Simulation summary

formula & space group & theory & remark & net magnetic moment [μB/atom] \\
\hline
Mn3V2O8 & C2/m & r²SCAN+U & - & 1.15 \\
RbAgBi2Se4 & R-3m & r²SCAN+rVV10 & - & 0.00 \\
hexagonal MnNiAs & P$\bar{6}$2m & r²SCAN+rVV10 & - & 0.00 \\
trigonal Ti$_{7}$Fe$_{9}$Al$_{2}$ & P$\bar{3}$m1 & r²SCAN & the magnetic order is undecided & 0.07 \\